compound  symmetry  case  theory  remark  line energy (core and elastic parts) [eV/Å]
InN (indium nitride)  P63mc  a+c mixed-character threading dislocation, Burgers vector 1/3⟨11-23⟩, line along [0001], glide plane (1-100), core structure: 5/7 ring, dipole array with cores 21 Å apart  LAK on r2SCAN geometries  not checked against measurements; the cell has little or no gap, so it may not be converged  2.842